First-principles data

Calculations on an O atom (neighbours Ga at 1.85 Å (which has 4 O), Ga at 1.87 Å (4 O), Ga at 1.95 Å (5 O); 3.12 Å from the defect) at an O vacancy (charge 0; the missing O was bonded to 3 Ga; nearest metals Ga at 1.6 Å, Ga at 1.7 Å, Ga at 1.8 Å, Ga at 3.2 Å and Ga at 3.4 Å) in amorphous Ga2O3 with HSE06 ΔSCF on r2SCAN geometries (remark: not checked against measurements; a learned potential made the glass) yield a core-level O 1s binding-energy shift (relative to its element's mean in the defect-free film) of 0.00 eV.
With LAK ΔSCF on r2SCAN geometries, we obtain for an In atom (with a share of the trapped electrons; neighbours O at 2.10, 2.18, 2.26, 2.26 and 2.33 Å; nearest metal In at 3.13 Å; 1.9 Å from the defect) at an O vacancy (charge 0; the missing O was bonded to 4 In; nearest metals In at 1.8 Å, In at 1.9 Å, In at 2.4 Å, In at 2.5 Å and Ga at 3.5 Å) in a-In-Ga-O (cation ratio In:Ga = 2:1) (remark: not checked against measurements; a learned potential made the glass) a core-level In 3d binding-energy shift (relative to its element's mean in the defect-free film) of -0.58 eV.
Calculations on an O atom (in C5HF6O2; bonded to C, and to Y of the surface) of reacted hexafluoroacetylacetone (enol) (split into C5HF6O2 (on Y) and H (on O)) on bare bixbyite Y2O3(111) (coverage 0.52 per nm²) with PBEsol ΔSCF on r2SCAN+rVV10 geometries (remark: not checked against measurements; other products may be lower; less sure, as electrons probably drifted into a level that the hole pulls down) yield a core-level O 1s binding-energy shift (relative to O bonded to C in gaseous Hhfac) of -1.63 eV.
Calculations on the reaction O-GaEt2* + H2O2 → O-GaEt(OOH)* + C2H6 (co-reactant's ligand exchange; following O-H* + GaEt3 → O-GaEt2* + C2H6; the grafted Ga is bonded to one O and one OH of the surface) on α-cristobalite SiO$_{2}$(101) at a hydroxyl coverage of 4.9 nm⁻² (one OH per silanol Si) (lateral cell size 1.63 nm²) with transition-state theory on rev-vdW-DF2//r2SCAN+rVV10 (remark: r2SCAN+rVV10 missed its lab check on barriers) yield a log10 of the rate constant of crossing the barrier in s⁻¹ (from the adsorbed state, 100 °C) of 0.9, a log10 of the rate constant of crossing the barrier in s⁻¹ (from the adsorbed state, 200 °C) of 3.3, a log10 of the rate constant of crossing the barrier in s⁻¹ (from the adsorbed state, 300 °C) of 4.9 and a log10 of the rate constant of crossing the barrier in s⁻¹ (from the adsorbed state, 400 °C) of 6.0.
With r2SCAN+rVV10, we obtain for a Hf atom (in C8H26HfN4; bonded to 4 N, and to O of the surface) of reacted Hf(NMe2)4 (turned into C8H26HfN4 (with H2 from the slab, on O)) on AlN(0001) with H$_{2}$O adsorbed on a quarter of the first-layer Al atoms and OH on all the others (θ = 1.00 nm⁻²) (remark: the slab has an unscreened polarization field; the surface is metastable, as it has a lower form; other products may be lower) a shortest bond length Hf-N of 1.99 Å, a longest bond length Hf-N of 2.26 Å, a bond length Hf-O (to the surface) of 2.22 Å and a height above the adsorbate-free surface's top heavy atom of 2.3 Å.
With LAK on r2SCAN geometries, we obtain for an O atom (bonded to 4 In; 3.29 Å from the defect) at interstitial H (charge -1; as a hydroxyl; nearest metals Zn at 2.5 Å, Zn at 2.7 Å, In at 2.8 Å, In at 2.8 Å and In at 3.0 Å) in a-In-Zn-O (cation ratio In:Zn = 1:1) (remark: such values missed their lab check; a learned potential made the glass; it may ionize in a larger cell; metals trap two of the electrons, and in HSE06 such forms are almost never as stable as charge +1) a quadrupole coupling C_Q of ¹⁷O of 2.01 MHz.
Calculations on the (100) surface of BaTiO3 (P4mm) (tetragonal perovskite structure, 15.9 Å slab, relaxed in the 1×1 cell, cut between atomic planes 1.99 Å apart, with Ti and O outermost on one side and Ba and O on the other, on the side cut with Ba and O outermost, for the Ti atom 1.89 Å below the outermost atom) with r²SCAN (remark: in r2SCAN the structure is unstable, or nearly so, even before it's strained; may depend on the slab's thickness) yield an outward displacement from the bulk site of 0.05 Å, a lateral displacement from the bulk site of 0.02 Å, a Bader charge of 2.28 e and a shortest Ti-O distance of 1.858 Å.
Calculations on a Bi dopant on an In site ($\mathrm{Bi_{In}}$) in indium phosphide (M$_{tot}$ = 0 μ_B at q = +2, M$_{tot}$ = 1 μ_B at q = +1) with DD-r2SCAN yield a mass-weighted displacement ΔQ between the charge states (+2/+1) of 1.58 amu^½ Å and a largest displacement of an atom between the charge states (+2/+1) of 0.08 Å.
With ωB97M-V/C-PCM//B3LYP-D4, we obtain for the aqueous cleavage of the Si-O bond of SiH(GeH3)2-OH (a cluster model of SiGe) by H3PO4 (3 further explicit waters, etchant at 1 mol/L, direct path with no adduct) (remark: this method missed its lab check; the change with temperature is unreliable) a log10 of the Eyring rate per bond in s⁻¹ (80 °C, 1 mol/L of etchant) of 2.8 and a log10 of the Eyring rate per bond in s⁻¹ (160 °C, 1 mol/L of etchant) of 2.9.
With r²SCAN, we obtain for an O atom (bonded to 3 In; 3.36 Å from the defect) at an O vacancy (charge 0; the missing O was bonded to 3 In and 1 Zn; nearest metals In at 2.1 Å, In at 2.1 Å, Zn at 2.6 Å, In at 2.9 Å and Zn at 3.7 Å) in a-InGaZnO (In:Ga:Zn = 10:1:1) (remark: not checked against measurements; a learned potential made the glass; with the core hole its sign may differ) an initial-state O 1s binding-energy shift (relative to its element's mean in the defect-free film) of -0.47 eV and an initial-state O 1s binding-energy shift (relative to the same atom without the defect) of -0.01 eV.
Calculations on iPrOH adsorbed on bare Si0.5Ge0.5(100), with buckled dimers (p(2×2)) (0.82 intact molecules per nm²) with RPBE-D3//r2SCAN+rVV10 (remark: the same calculation in r2SCAN+rVV10 missed its lab check; one random arrangement of the alloy) yield an adsorption energy (negative if bound) of -0.93 eV.
With r2SCAN+rVV10, we obtain for a Si atom (in ClH2Si; bonded to 2 H and Cl, and to O of the surface) of reacted SiH2Cl2 (split into ClH2Si (on O) and Cl (on Zn)) on hydroxylated wurtzite ZnO(0001) with a bridging OH density of 5.6 × 10¹⁴ cm⁻² (θ = 0.92 nm⁻²) (remark: the slab has an unscreened polarization field; other products may be lower) a shortest bond length Si-H of 1.48 Å, a longest bond length Si-H of 1.50 Å, a bond length Si-Cl of 2.10 Å, a bond length Si-O (to the surface) of 1.59 Å and a height above the adsorbate-free surface's top heavy atom of 1.7 Å.
With LAK on r2SCAN geometries, we obtain for a Ga atom (neighbours O at 1.86, 1.88, 1.89, 2.01 and 2.04 Å; nearest metal Ga at 2.84 Å; 4.55 Å from the defect) at an O vacancy (charge +1; the missing O was bonded to 1 Ga and 2 Zn; nearest metals Ga at 1.6 Å, Zn at 1.9 Å, Zn at 2.1 Å, Ga at 2.9 Å and Zn at 3.4 Å) in a-Ga-Zn-O (cation ratio Ga:Zn = 1:2) (remark: a learned potential made the glass; this form is never the stable one in HSE06) a net s spin on the atom (in its PAW sphere) of 0.004 electrons, a net p spin on the atom (in its PAW sphere) of 0.005 electrons and a net d spin on the atom (in its PAW sphere) of 0.001 electrons.
With a collision-limit estimate on PBE0-D3(BJ), we obtain for the gas-phase reaction [InMe2F]2 → 2 InMe2F (remark: not checked against measurements) a log10 of an upper bound on the high-pressure rate constant in s⁻¹ (200 °C) of -1.1 and a log10 of an upper bound on the high-pressure rate constant in s⁻¹ (300 °C) of 2.4.
With r2SCAN ΔSCF on r2SCAN+rVV10 geometries, we obtain for an N atom (bonded to O and Co, and to 2 Ru of the surface) of intact adsorbed Co(CO)3(NO) on Ru(0001) (clean surface) (θ = 0.99 nm⁻²) (remark: its lab check passed, but had no case like this; partly dissociated, with a bond stretched by over 18%) a core-level N 1s binding energy (from the Fermi level, calibrated to one measured line) of 398.87 eV.
Calculations on the reaction O-H* + (O)2InMe* → (O)3In* + CH4 (later ligand exchange; following O-H* + InMe3 → O-InMe2* + CH4 and then O-H* + O-InMe2* → (O)2InMe* + CH4; the grafted In is bonded to two O and one OH of the surface) on hydroxylated α-Al$_{2}$O$_{3}$ (0001) with a bridging OH density of 15.3 nm⁻² (lateral cell size 1.37 nm²) with transition-state theory on RPBE//r2SCAN+rVV10 (remark: r2SCAN+rVV10 missed its lab check on barriers) yield a log10 of the rate constant of crossing the barrier in s⁻¹ (from the start of the path, 100 °C) of -15.6, a log10 of the rate constant of crossing the barrier in s⁻¹ (from the start of the path, 200 °C) of -9.6, a log10 of the rate constant of crossing the barrier in s⁻¹ (from the start of the path, 300 °C) of -5.8 and a log10 of the rate constant of crossing the barrier in s⁻¹ (from the start of the path, 400 °C) of -3.0.